Simulation summary

According to GGA-PBEsol, Pd diffusion along the coincident-site Rh(111)/Al2O3(0001) heterointerface (Al-terminated α-Al2O3) (surface cell ratio 3:1, misorientation 30°, ε1 = -2.2% and ε2 = -2.2% in Al2O3) (remark: the same calculation in r2SCAN missed its lab check; an idealized interface; the cell's two interfaces act on each other across the thin layer) has an E(substitutional Pd) − E(most stable Pd state there) of 0.00 eV and a substitutional palladium–rhodium vacancy pair energy relative to the most stable palladium state there of 0.98 eV.